With PBE, we obtain for KBa2O [Cmme] a crystallographic density Dx of 2.49 g/cm^3, a ΔE vs. competing phases of -30 meV atom⁻¹, an E_coh of 3.23 eV/atom and a total DOS at the Fermi energy of 0.76 per eV per atom.
Calculations on KDy2NiO5 [C2/m, No. 12] with r²SCAN+U yield a crystallographic density Dx of 7.11 g/cm^3 and a ΔE vs. competing phases of 21 meV atom⁻¹.
With PBE, we obtain for BaCdTiS4 [I-4] a crystallographic density Dx of 3.62 g/cm^3, a ΔE vs. competing phases of 69 meV atom⁻¹ and an E_coh of 4.20 eV/atom.
Calculations on LiFe3N [Pm-3m] with r2SCAN yield a crystallographic density Dx of 5.59 g/cm^3, a ΔE vs. competing phases of 248 meV atom⁻¹, an E_coh of 4.09 eV/atom and a total DOS at the Fermi energy of 0.75 per eV per atom.
Calculations on CuCrHfSe4 [Imma] with r2SCAN yield a crystallographic density Dx of 6.66 g/cm^3, a ΔE vs. competing phases of 5 meV atom⁻¹ and an E_coh of 4.42 eV/atom.
Calculations on LaBiOSe2 [P4/nmm, No. 129] with r²SCAN+rVV10 yield a crystallographic density Dx of 6.97 g/cm^3, a ΔE vs. competing phases of -6 meV atom⁻¹ and an E_coh of 4.95 eV/atom.
Calculations on NaMn2O3(OH) [Pc, No. 7] with r²SCAN+U+rVV10 yield a crystallographic density Dx of 4.11 g/cm^3 and a ΔE vs. competing phases of 26 meV atom⁻¹.
Calculations on LiPdAl2 [Fm-3m, No. 225] with PBE yield a crystallographic density Dx of 4.88 g/cm^3, an E_coh of 3.68 eV/atom and a total DOS at the Fermi energy of 0.23 per eV per atom.
As measured, BaSe2 (C2/c) has a density of 4.94 g/cm³ (ThC2 type, X-ray diffraction). With r²SCAN+rVV10, we obtain for BaSe2 (barium diselenide) [C2/c, No. 15] a crystallographic density Dx of 4.96 g/cm^3 and an E_coh of 4.18 eV/atom.
With r²SCAN+rVV10, we obtain for Sc2Sn3I8Br4 [P-1, No. 2] a crystallographic density Dx of 4.58 g/cm^3, a ΔE vs. competing phases of 36 meV atom⁻¹ and an E_coh of 3.22 eV/atom.
With PBE, we obtain for Na2Cu2TeO6 [C2/m, No. 12] a crystallographic density Dx of 4.61 g/cm^3, a ΔE vs. competing phases of 14 meV atom⁻¹ and an E_coh of 3.84 eV/atom.
As measured, EuTiO3 (perovskite type, Pm-3m) has a density of 6.952 g/cm³ (X-ray cell volume). Calculations on EuTiO3 (europium titanium oxide) [I4/mcm, No. 140] with PBE yield a crystallographic density Dx of 6.85 g/cm^3, a ΔE vs. competing phases of -36 meV atom⁻¹, an E_coh of 6.47 eV/atom and a total DOS at the Fermi energy of 0.53 per eV per atom.